Relaxed structures from a DFT study of N on Si's site at the Si core of the Lomer edge dislocation in SiC (F-43m)

They can include metastable forms and reference structures, such as a clean host or a free molecule. Learned potentials proposed many of the starting structures, and made any amorphous part.

The defect in the dipole's cell (C280NSi279, net moment 0.9 μB), relaxed in r2SCAN:
560
Lattice="15.3561 -15.482 -1.5404 15.3562 15.482 1.5401 0 0 12.3218" pbc="T T T"
Si 7.048 -1.018 -0.051
Si 15.315 -13.821 0.001
C 13.917 -12.653 0.001
C 16.972 -12.728 0
Si 18.837 -9.455 -0.003
Si 15.751 -9.401 0
Si 12.738 -9.321 0.001
Si 9.729 -9.211 0.002
C 20.434 -8.359 -0.001
C 14.277 -8.266 0
C 17.319 -8.315 -0.002
C 8.187 -8.196 0.003
C 11.269 -8.207 0.002
Si 6.648 -5.159 -0.007
Si 9.718 -5.151 -0.009
Si 12.729 -5.065 -0.004
Si 15.733 -4.992 0.001
Si 18.821 -4.953 0.001
Si 21.964 -4.884 0.001
Si 25.118 -4.882 0
C 8.171 -4.15 -0.019
C 5.205 -4.025 -0.026
C 11.183 -4.043 -0.009
C 14.159 -3.905 0
C 17.213 -3.862 0.001
C 20.337 -3.794 0.001
C 26.748 -3.791 0
C 23.542 -3.695 0.001
Si 9.335 -1.024 0.004
Si 4.178 -0.679 0.003
Si 12.197 -0.669 0.003
Si 1.126 -0.584 0.001
Si 15.248 -0.582 0.001
Si 18.353 -0.519 0.001
Si 28.733 -0.517 0
Si 21.548 -0.369 0.001
Si 25.535 -0.368 0.001
C 15.068 -14.906 1.541
Si 14.074 -11.565 1.542
Si 17.125 -11.634 1.541
C 18.764 -10.569 1.541
C 15.665 -10.492 1.541
C 12.676 -10.374 1.542
Si 8.186 -7.181 1.539
Si 11.268 -7.18 1.538
Si 14.286 -7.195 1.539
Si 17.33 -7.199 1.541
Si 20.436 -7.206 1.541
Si 23.542 -7.207 1.54
C 6.642 -6.166 1.538
C 9.725 -6.161 1.535
C 12.772 -6.112 1.538
C 15.789 -6.087 1.541
C 18.867 -6.08 1.541
C 21.987 -6.039 1.541
Si 8.187 -3.164 1.534
Si 5.254 -3.006 1.534
Si 11.125 -3.008 1.539
Si 14.043 -2.819 1.541
Si 17.097 -2.758 1.541
Si 20.254 -2.667 1.541
Si 26.829 -2.667 1.54
Si 23.539 -2.538 1.541
C 6.774 -2.039 1.507
C 9.602 -2.041 1.535
C 3.931 -1.757 1.541
C 12.445 -1.755 1.539
C 15.465 -1.67 1.54
C 18.56 -1.614 1.541
C 28.528 -1.612 1.54
C 21.771 -1.483 1.541
C 25.315 -1.481 1.541
Si 6.246 1.436 1.544
Si 10.141 1.442 1.543
Si 3.051 1.596 1.541
Si 13.327 1.602 1.541
Si 16.415 1.663 1.541
Si 19.435 1.757 1.541
Si 27.649 1.757 1.541
Si 22.253 2.082 1.541
Si 24.832 2.083 1.541
C 8.188 2.408 1.542
C 4.788 2.646 1.54
C 11.594 2.658 1.539
C 14.761 2.76 1.54
C 17.814 2.831 1.541
C 20.7 3.047 1.542
C 26.386 3.047 1.541
C 23.543 3.32 1.541
Si 6.624 5.943 1.54
Si 9.752 5.947 1.541
Si 12.9 6.04 1.54
Si 15.982 6.086 1.541
Si 18.992 6.16 1.542
Si 22.001 6.271 1.542
C 8.187 7.109 1.54
C 11.298 7.13 1.54
C 14.417 7.179 1.54
C 17.456 7.22 1.542
C 20.461 7.274 1.543
Si 19.007 10.426 1.529
Si 12.908 10.533 1.54
Si 15.999 10.492 1.541
C 14.518 11.623 1.54
C 17.571 11.578 1.541
Si 15.315 -13.821 3.081
C 13.918 -12.653 3.081
C 16.972 -12.728 3.082
Si 18.837 -9.454 3.086
Si 15.749 -9.399 3.082
Si 12.735 -9.317 3.081
Si 9.727 -9.207 3.081
C 20.434 -8.359 3.082
C 14.275 -8.263 3.082
C 17.319 -8.314 3.084
C 8.186 -8.19 3.081
C 11.264 -8.199 3.081
Si 6.65 -5.154 3.081
Si 9.723 -5.151 3.081
Si 12.735 -5.067 3.081
Si 15.735 -4.992 3.081
Si 18.822 -4.953 3.082
Si 21.964 -4.884 3.081
Si 25.118 -4.882 3.081
C 8.184 -4.16 3.081
C 11.194 -4.051 3.081
C 5.185 -4.045 3.081
C 14.164 -3.906 3.081
C 17.215 -3.862 3.081
C 20.339 -3.794 3.081
C 26.747 -3.791 3.081
C 23.542 -3.695 3.081
Si 7.041 -1.033 3.08
Si 9.339 -1.033 3.08
Si 4.177 -0.675 3.081
Si 12.203 -0.673 3.081
Si 1.124 -0.583 3.081
Si 15.253 -0.583 3.081
Si 18.355 -0.519 3.081
Si 28.731 -0.517 3.081
Si 21.549 -0.37 3.081
Si 25.535 -0.368 3.081
C 5.9 0.376 3.081
C 10.478 0.38 3.08
C 2.801 0.514 3.081
C 13.577 0.518 3.08
C 16.663 0.577 3.081
C 19.759 0.672 3.081
C 27.327 0.673 3.081
C 22.724 1.066 3.081
C 24.362 1.066 3.081
Si 8.189 3.583 3.08
Si 4.913 3.758 3.081
Si 11.467 3.766 3.08
Si 14.607 3.853 3.081
Si 17.655 3.917 3.081
Si 20.607 4.096 3.082
Si 26.478 4.098 3.082
Si 23.542 4.284 3.082
C 6.598 4.78 3.081
C 9.778 4.784 3.08
C 12.97 4.924 3.08
C 16.067 4.996 3.081
C 19.053 5.108 3.082
C 22.012 5.268 3.083
C 25.073 5.269 3.082
Si 11.295 8.28 3.08
Si 14.405 8.29 3.08
Si 17.449 8.294 3.078
Si 20.461 8.298 3.08
C 9.742 9.446 3.081
C 12.864 9.408 3.08
C 15.946 9.402 3.08
C 18.966 9.38 3.074
Si 14.634 12.724 3.081
Si 17.689 12.662 3.081
C 16.268 13.812 3.08
C 15.071 -14.906 4.621
Si 14.077 -11.565 4.621
Si 17.131 -11.638 4.624
C 18.776 -10.583 4.632
C 15.67 -10.494 4.623
C 12.678 -10.375 4.62
Si 8.186 -7.181 4.623
Si 11.268 -7.18 4.623
Si 14.286 -7.194 4.623
Si 17.329 -7.197 4.623
Si 20.437 -7.205 4.622
Si 23.543 -7.206 4.621
C 6.642 -6.166 4.624
C 9.725 -6.161 4.626
C 12.771 -6.111 4.624
C 15.788 -6.085 4.622
C 18.868 -6.079 4.622
C 21.988 -6.038 4.621
Si 8.187 -3.164 4.627
Si 5.254 -3.006 4.628
Si 11.125 -3.008 4.622
Si 14.043 -2.819 4.621
Si 17.097 -2.758 4.622
Si 20.254 -2.667 4.622
Si 26.829 -2.667 4.621
Si 23.54 -2.538 4.621
C 9.602 -2.041 4.626
C 3.931 -1.757 4.621
C 12.445 -1.755 4.622
C 15.465 -1.67 4.621
C 18.56 -1.614 4.622
C 28.529 -1.612 4.621
C 21.772 -1.483 4.622
C 25.315 -1.481 4.621
Si 6.246 1.436 4.617
Si 10.141 1.442 4.617
Si 3.051 1.596 4.621
Si 13.327 1.602 4.62
Si 16.415 1.663 4.621
Si 19.435 1.756 4.621
Si 27.649 1.757 4.621
Si 22.253 2.082 4.621
Si 24.832 2.082 4.621
C 8.189 2.408 4.619
C 4.788 2.646 4.623
C 11.594 2.658 4.62
C 14.761 2.76 4.62
C 17.814 2.83 4.621
C 20.7 3.046 4.622
C 26.386 3.046 4.621
C 23.543 3.319 4.621
Si 6.624 5.943 4.622
Si 9.752 5.947 4.62
Si 12.901 6.041 4.621
Si 15.985 6.09 4.621
Si 18.994 6.164 4.621
Si 22.002 6.274 4.621
C 8.187 7.109 4.621
C 11.299 7.13 4.621
C 14.418 7.18 4.621
C 17.461 7.227 4.621
C 20.463 7.281 4.621
Si 19.001 10.42 4.621
Si 12.908 10.533 4.621
Si 15.999 10.494 4.621
C 14.517 11.623 4.621
C 17.569 11.578 4.621
C 6.774 -2.039 4.654
Si 15.323 -13.822 6.161
C 13.923 -12.654 6.161
C 16.987 -12.735 6.164
Si 18.838 -9.453 6.165
Si 15.752 -9.4 6.162
Si 12.739 -9.321 6.16
Si 9.729 -9.211 6.16
C 20.436 -8.359 6.162
C 14.278 -8.266 6.162
C 17.32 -8.313 6.163
C 8.187 -8.197 6.159
C 11.269 -8.207 6.159
Si 6.648 -5.159 6.168
Si 9.718 -5.15 6.17
Si 12.729 -5.065 6.166
Si 15.732 -4.991 6.162
Si 18.821 -4.952 6.162
Si 21.964 -4.883 6.162
Si 25.118 -4.882 6.161
C 8.171 -4.15 6.18
C 5.204 -4.025 6.187
C 11.182 -4.043 6.171
C 14.159 -3.905 6.162
C 17.212 -3.861 6.162
C 20.338 -3.793 6.162
C 26.748 -3.791 6.161
C 23.542 -3.694 6.162
Si 7.048 -1.018 6.211
Si 9.335 -1.024 6.157
Si 4.178 -0.679 6.16
Si 12.197 -0.669 6.158
Si 1.126 -0.584 6.161
Si 15.248 -0.582 6.161
Si 18.353 -0.519 6.162
Si 28.733 -0.517 6.161
Si 21.548 -0.37 6.162
Si 25.535 -0.368 6.161
C 5.905 0.376 6.158
C 10.471 0.386 6.163
C 2.805 0.512 6.163
C 13.572 0.519 6.161
C 16.66 0.577 6.161
C 19.757 0.672 6.161
C 27.329 0.673 6.161
C 22.723 1.066 6.162
C 24.362 1.066 6.161
Si 8.19 3.585 6.155
Si 4.93 3.736 6.172
Si 11.465 3.764 6.16
Si 14.605 3.852 6.16
Si 17.654 3.916 6.16
Si 20.607 4.096 6.161
Si 26.479 4.098 6.16
Si 23.543 4.284 6.161
C 6.602 4.776 6.163
C 9.777 4.784 6.16
C 12.968 4.922 6.161
C 16.066 4.995 6.16
C 19.053 5.108 6.16
C 22.012 5.268 6.16
C 25.073 5.268 6.16
Si 11.295 8.28 6.161
Si 14.405 8.29 6.161
Si 17.449 8.294 6.164
Si 20.461 8.299 6.163
C 9.742 9.446 6.161
C 12.864 9.408 6.161
C 15.946 9.402 6.161
C 18.966 9.38 6.168
Si 14.634 12.724 6.161
Si 17.689 12.662 6.16
C 16.268 13.812 6.161
C 15.087 -14.906 7.702
Si 14.079 -11.566 7.701
Si 17.135 -11.638 7.702
C 18.777 -10.58 7.702
C 15.672 -10.495 7.702
C 12.68 -10.376 7.701
Si 8.187 -7.191 7.701
Si 11.273 -7.19 7.7
Si 14.288 -7.196 7.702
Si 17.329 -7.197 7.702
Si 20.437 -7.205 7.702
Si 23.543 -7.205 7.701
C 6.64 -6.182 7.7
C 9.732 -6.179 7.699
C 12.773 -6.116 7.702
C 15.788 -6.085 7.702
C 18.868 -6.079 7.702
C 21.988 -6.038 7.702
Si 8.178 -3.176 7.734
Si 5.261 -2.991 7.746
Si 11.106 -3.004 7.712
Si 14.035 -2.82 7.701
Si 17.092 -2.758 7.702
Si 20.252 -2.667 7.702
Si 26.83 -2.667 7.701
Si 23.539 -2.538 7.702
C 9.562 -2.022 7.723
C 3.931 -1.763 7.7
C 12.426 -1.754 7.7
C 15.455 -1.669 7.702
C 18.556 -1.613 7.702
C 28.531 -1.611 7.701
C 21.77 -1.482 7.702
C 25.316 -1.481 7.702
Si 6.314 1.38 7.706
Si 10.104 1.459 7.688
Si 3.07 1.586 7.705
Si 13.311 1.604 7.698
Si 16.409 1.664 7.701
Si 19.432 1.757 7.701
Si 27.653 1.757 7.701
Si 22.253 2.082 7.702
Si 24.833 2.082 7.701
C 8.203 2.402 7.693
C 4.826 2.597 7.73
C 11.58 2.653 7.702
C 14.753 2.758 7.701
C 17.81 2.83 7.701
C 20.699 3.046 7.702
C 26.388 3.046 7.701
C 23.543 3.32 7.701
Si 6.627 5.943 7.702
Si 9.752 5.948 7.7
Si 12.9 6.04 7.701
Si 15.981 6.086 7.7
Si 18.992 6.16 7.7
Si 22.001 6.27 7.7
C 8.188 7.11 7.701
C 11.298 7.13 7.701
C 14.416 7.179 7.701
C 17.456 7.22 7.7
C 20.461 7.274 7.7
Si 19.007 10.426 7.713
Si 12.908 10.533 7.701
Si 15.999 10.493 7.701
C 14.518 11.623 7.702
C 17.571 11.578 7.702
C 6.799 -1.964 7.893
Si 15.324 -13.822 9.242
C 13.924 -12.654 9.241
C 16.987 -12.735 9.24
Si 18.838 -9.453 9.239
Si 15.753 -9.401 9.241
Si 12.74 -9.322 9.242
Si 9.73 -9.212 9.242
C 20.436 -8.359 9.241
C 14.278 -8.267 9.242
C 17.32 -8.314 9.241
C 8.187 -8.198 9.242
C 11.27 -8.209 9.242
Si 6.645 -5.179 9.242
Si 9.73 -5.177 9.242
Si 12.732 -5.07 9.242
Si 15.732 -4.991 9.242
Si 18.821 -4.952 9.242
Si 21.964 -4.883 9.242
Si 25.118 -4.882 9.242
C 8.188 -4.199 9.242
C 5.178 -4.069 9.242
C 11.184 -4.054 9.241
C 14.157 -3.905 9.242
C 17.211 -3.861 9.242
C 20.337 -3.793 9.242
C 26.747 -3.791 9.242
C 23.541 -3.694 9.242
N 7.05 -1.119 9.242
Si 9.249 -1.057 9.242
Si 4.214 -0.711 9.242
Si 12.172 -0.691 9.241
Si 1.141 -0.589 9.242
Si 15.237 -0.586 9.242
Si 18.348 -0.52 9.242
Si 28.738 -0.518 9.242
Si 21.547 -0.37 9.242
Si 25.536 -0.368 9.242
C 6.093 0.146 9.242
C 10.33 0.396 9.241
C 2.85 0.506 9.242
C 13.532 0.522 9.241
C 16.647 0.578 9.241
C 19.753 0.673 9.242
C 27.334 0.674 9.242
C 22.723 1.066 9.242
C 24.363 1.067 9.242
Si 8.195 3.582 9.241
Si 4.931 3.741 9.242
Si 11.463 3.764 9.241
Si 14.603 3.851 9.241
Si 17.653 3.916 9.241
Si 20.606 4.096 9.242
Si 26.48 4.097 9.241
Si 23.543 4.284 9.241
C 6.605 4.775 9.242
C 9.776 4.783 9.241
C 12.966 4.922 9.241
C 16.064 4.994 9.24
C 19.052 5.107 9.241
C 22.012 5.267 9.241
C 25.074 5.267 9.241
Si 11.294 8.28 9.241
Si 14.403 8.289 9.241
Si 17.443 8.286 9.24
Si 20.456 8.289 9.241
C 9.742 9.446 9.242
C 12.863 9.408 9.241
C 15.944 9.401 9.241
C 18.957 9.365 9.241
Si 14.635 12.723 9.242
Si 17.688 12.656 9.241
C 16.272 13.811 9.242
C 6.799 -1.964 10.59
Si 8.178 -3.176 10.749
Si 5.261 -2.991 10.738
C 15.071 -14.906 10.782
Si 14.078 -11.566 10.782
Si 17.132 -11.639 10.779
C 18.776 -10.584 10.772
C 15.67 -10.495 10.781
C 12.679 -10.376 10.782
Si 8.187 -7.191 10.783
Si 11.273 -7.19 10.784
Si 14.288 -7.196 10.782
Si 17.329 -7.197 10.781
Si 20.436 -7.205 10.782
Si 23.543 -7.206 10.782
C 6.64 -6.182 10.783
C 9.732 -6.179 10.784
C 12.773 -6.116 10.781
C 15.788 -6.086 10.782
C 18.867 -6.079 10.782
C 21.987 -6.039 10.782
Si 11.106 -3.004 10.771
Si 14.035 -2.821 10.783
Si 17.092 -2.758 10.783
Si 20.252 -2.667 10.783
Si 26.83 -2.667 10.782
Si 23.539 -2.538 10.782
C 9.562 -2.023 10.76
C 3.931 -1.763 10.784
C 12.426 -1.755 10.783
C 15.455 -1.669 10.782
C 18.555 -1.613 10.782
C 28.531 -1.611 10.782
C 21.77 -1.482 10.782
C 25.316 -1.481 10.782
Si 6.314 1.379 10.777
Si 10.103 1.46 10.794
Si 3.07 1.586 10.779
Si 13.311 1.604 10.784
Si 16.408 1.664 10.782
Si 19.432 1.757 10.782
Si 27.653 1.757 10.782
Si 22.253 2.082 10.782
Si 24.833 2.082 10.782
C 8.203 2.402 10.79
C 4.827 2.597 10.754
C 11.58 2.653 10.778
C 14.753 2.758 10.78
C 17.81 2.83 10.781
C 20.699 3.046 10.782
C 26.388 3.046 10.782
C 23.543 3.32 10.782
Si 6.627 5.943 10.782
Si 9.751 5.947 10.782
Si 12.9 6.04 10.781
Si 15.981 6.085 10.781
Si 18.991 6.159 10.782
Si 22.001 6.269 10.782
C 8.188 7.109 10.782
C 11.298 7.129 10.781
C 14.416 7.178 10.781
C 17.455 7.219 10.782
C 20.46 7.272 10.782
Si 18.991 10.404 10.782
Si 12.907 10.533 10.782
Si 15.996 10.491 10.782
C 14.517 11.622 10.782
C 17.568 11.575 10.782
C 5.905 0.376 12.326
C 10.471 0.386 12.319
C 2.805 0.512 12.322
C 13.572 0.52 12.321
C 16.66 0.578 12.322
C 19.757 0.673 12.322
C 27.329 0.673 12.322
C 22.723 1.066 12.323
C 24.362 1.067 12.322
Si 8.19 3.585 12.327
Si 4.93 3.736 12.312
Si 11.464 3.764 12.321
Si 14.604 3.851 12.321
Si 17.654 3.916 12.322
Si 20.606 4.096 12.323
Si 26.48 4.097 12.322
Si 23.543 4.284 12.323
C 6.602 4.776 12.32
C 9.777 4.784 12.322
C 12.968 4.922 12.32
C 16.065 4.994 12.321
C 19.052 5.107 12.323
C 22.012 5.267 12.323
C 25.074 5.267 12.323
Si 11.294 8.28 12.322
Si 14.404 8.289 12.322
Si 17.443 8.286 12.323
Si 20.457 8.289 12.323
C 9.742 9.446 12.322
C 12.863 9.408 12.322
C 15.944 9.4 12.322
C 18.957 9.365 12.323
Si 14.635 12.723 12.322
Si 17.688 12.656 12.323
C 16.272 13.811 12.322
